DFT-PBEsol gives an ultrathin sheet of Sc₆SSe₄Te₄ (remark: doubtful) a CBM depth below vacuum of 5.08 eV.
PW91 predicts that an ultrathin sheet of Sc₂In₂SeTe₅ (remark: doubtful) has a CBM depth below vacuum of 5.20 eV.
PBE+D3(BJ) predicts that an ultrathin sheet of Sb₂SSeTe (+1.5% biaxial strain in its plane) (remark: doubtful) has a CBM depth below vacuum of 4.14 eV.
revPBE predicts that a sheet of HfZrS4 has a CBM depth below vacuum of 5.14 eV.
r2SCAN+D3(BJ) gives an ultrathin sheet of Sb₂SeTe₂ (-0.75% uniaxial strain along a shortest lattice vector) (remark: doubtful) a CBM depth below vacuum of 4.13 eV.
PBEsol+D3(BJ) predicts that an ultrathin sheet of BiSbTe₃ has a CBM depth below vacuum of 4.11 eV.
DFT-PBE predicts that an ultrathin sheet of InGaTe₂ (remark: doubtful) has a CBM depth below vacuum of 4.10 eV.
HSE06@PBE predicts that an ultrathin sheet of GeBi₂Te₄ (-0.8% uniaxial strain in its plane, at right angles to a shortest lattice vector) has a CBM depth below vacuum of 4.02 eV.
HSEsol predicts that an ultrathin sheet of BiSb₃Te₆ (+2% biaxial strain in its plane) has a CBM depth below vacuum of 4.77 eV.
revPBE gives an ultrathin sheet of Pb₂SSe (+0.5% biaxial strain in its plane) a CBM depth below vacuum of 2.99 eV.
DFT (LDA) gives a sheet of WMo3O12 (+2% biaxial strain in its plane) (remark: doubtful) a CBM depth below vacuum of 7.20 eV.
HSE06@PBE predicts that an ultrathin sheet of HfZrSiGeTe₈ (+2% uniaxial strain along a shortest lattice vector, other dimensions held) has a CBM depth below vacuum of 3.76 eV.
DFT-r2SCAN predicts that an ultrathin sheet of Sn₃PtS₈ has a CBM depth below vacuum of 5.02 eV.
HSE06@PBE gives an ultrathin sheet of SnBiSbTe₄ a CBM depth below vacuum of 4.21 eV.
DFT-PBEsol predicts that an ultrathin sheet of hafnium disulfide (HfS₂) (+3% uniaxial strain in its plane, at right angles to a shortest lattice vector) has a CBM depth below vacuum of 5.17 eV.
DFT-r2SCAN gives a sheet of VReS4 (-1% biaxial strain in its plane) a CBM depth below vacuum of 4.45 eV.
HSE03 gives an ultrathin sheet of bismuth telluride (Bi₂Te₃) (-1% biaxial strain in its plane) a CBM depth below vacuum of 4.14 eV.
DFT-r2SCAN gives an ultrathin sheet of As₄Se₃S₃ (+2% uniaxial strain along a shortest lattice vector) (remark: doubtful) a CBM depth below vacuum of 3.61 eV.
PBE+D3(BJ) gives an ultrathin sheet of Sn₃S₄Se₂ a CBM depth below vacuum of 5.12 eV.
DFT-PBEsol predicts that a sheet of PtSSe (+1.5% biaxial strain in its plane) has a CBM depth below vacuum of 4.50 eV.
DFT-PBE gives an ultrathin sheet of Ge₄SSeTe₂ a CBM depth below vacuum of 3.64 eV.
LAK predicts that an ultrathin sheet of HfSSe has a CBM depth below vacuum of 4.85 eV.
DFT-r2SCAN predicts that an ultrathin sheet of Al₂SeS (on the lattice of Ga2SeS) has a CBM depth below vacuum of 3.88 eV.
PBE+SOC gives an ultrathin sheet of zirconium disulfide (ZrS₂) a CBM depth below vacuum of 5.31 eV.